Computed values

| Formula | Symmetry | System | observed | Theory | Result |
|---|---|---|---|---|---|
| NiPd2Zn | I4/mmm | - | - | r2SCAN | D_calc 10.41 g/cm^3; decomposition energy (negative if stable) 77 meV per atom; cohesive energy 3.86 eV/atom; DOS(EF) 0.94 per eV per atom |
| Y2Zr2O2N2I3F | P21/m | - | - | r2SCAN+rVV10 | D_calc 5.40 g/cm^3; decomposition energy (negative if stable) 32 meV per atom; cohesive energy 6.07 eV/atom |
| TiNiSi-type MnNiSi | - | - | - | r2SCAN | D_calc 6.56 g/cm^3; decomposition energy (negative if stable) -70 meV per atom; cohesive energy 4.71 eV/atom; DOS(EF) 0.24 per eV per atom |
| MgInZrN3 | R3m | - | - | r2SCAN | D_calc 5.51 g/cm^3; decomposition energy (negative if stable) 120 meV per atom; cohesive energy 5.01 eV/atom |
| Lu3O4 | C2/m | - | - | r2SCAN+rVV10 | D_calc 10.14 g/cm^3; decomposition energy (negative if stable) 59 meV per atom; cohesive energy 7.27 eV/atom |
| NiO | P63/mmc | - | NiO (bunsenite, Fm-3m): density = 6.898 g/cm³ (mineral, specific gravity); NiO (cubic, Fm-3m): cohesive energy = 4.7237 eV per atom (0 K) | r2SCAN | D_calc 6.85 g/cm^3; decomposition energy (negative if stable) 24 meV per atom; cohesive energy 4.89 eV/atom |
| FeRe2N3 | P4/mmm | NM calculation | - | r2SCAN | D_calc 12.59 g/cm^3; cohesive energy 5.57 eV/atom; DOS(EF) 0.987 per eV per atom |
| BeBrF | Pbcm | - | - | rev-vdW-DF2 | D_calc 3.04 g/cm^3; decomposition energy (negative if stable) 91 meV per atom |
| La2Mg3N4 | P2_1/c | - | - | r2SCAN | D_calc 4.82 g/cm^3; decomposition energy (negative if stable) 92 meV per atom; cohesive energy 4.67 eV/atom |
| GaZr3N5 | Cmc2_1 | - | - | r2SCAN | D_calc 6.12 g/cm^3; decomposition energy (negative if stable) 66 meV per atom; cohesive energy 6.36 eV/atom |
| CuMoS2 | P-3 | - | - | r2SCAN+rVV10 | D_calc 5.76 g/cm^3; decomposition energy (negative if stable) 86 meV per atom; cohesive energy 4.73 eV/atom; DOS(EF) 0.15 per eV per atom |
| Ti5CrB9 | Cmcm | - | - | r2SCAN | D_calc 4.79 g/cm^3; decomposition energy (negative if stable) 41 meV per atom; cohesive energy 6.48 eV/atom; DOS(EF) 0.19 per eV per atom |
| MgZr(SO4)3 | R3c | - | - | r2SCAN | D_calc 2.70 g/cm^3; decomposition energy (negative if stable) -25 meV per atom; cohesive energy 5.06 eV/atom |
| Ca3MoO5 | Cc | - | - | r2SCAN | D_calc 4.16 g/cm^3; decomposition energy (negative if stable) 80 meV per atom; cohesive energy 5.72 eV/atom |
| Ta3Pt4C | P4mm | - | - | r2SCAN | D_calc 18.54 g/cm^3; decomposition energy (negative if stable) 65 meV per atom; cohesive energy 7.49 eV/atom; DOS(EF) 0.36 per eV per atom |
| Nb4Si3 | P21/c | - | - | r2SCAN | D_calc 6.84 g/cm^3; decomposition energy (negative if stable) 33 meV per atom; cohesive energy 6.34 eV/atom; DOS(EF) 0.50 per eV per atom |
| CsCoPdAs2 | I-4m2 | - | - | r2SCAN | D_calc 6.11 g/cm^3; cohesive energy 3.46 eV/atom; DOS(EF) 0.365 per eV per atom |
| Sc5MgSi | P2/m | - | - | r2SCAN | D_calc 2.88 g/cm^3; decomposition energy (negative if stable) 43 meV per atom; cohesive energy 4.07 eV/atom; DOS(EF) 0.65 per eV per atom |
| Sc3CrN | P-1 | - | - | PBEsol | D_calc 4.03 g/cm^3; decomposition energy (negative if stable) 240 meV per atom; DOS(EF) 0.90 per eV per atom |
| Sc3HfIrPt3BiSb3 | R3m | - | - | r2SCAN | D_calc 10.67 g/cm^3; decomposition energy (negative if stable) 23 meV per atom; cohesive energy 5.53 eV/atom |
| BaY3Si2 | P2_1/m | - | - | r2SCAN | D_calc 4.50 g/cm^3; decomposition energy (negative if stable) 126 meV per atom; cohesive energy 4.50 eV/atom; DOS(EF) 0.45 per eV per atom |
| ScTi2N | Cmmm | - | - | r2SCAN | D_calc 4.25 g/cm^3; decomposition energy (negative if stable) 77 meV per atom; cohesive energy 5.57 eV/atom; DOS(EF) 0.88 per eV per atom |
| SrBiCoSbO6 | R3 | - | - | r2SCAN+U | D_calc 7.35 g/cm^3 |
| NaZnFeO3 | Cc | - | - | r2SCAN | D_calc 4.13 g/cm^3; decomposition energy (negative if stable) 38 meV per atom; cohesive energy 4.33 eV/atom |